Computed values

1. BaSrRu$_{2}$O$_{6}$ [Amm2]: MACE-MPA-0 (machine-learned potential) lowest zone-centre optic mode frequency (negative when imaginary) 79.98 1/cm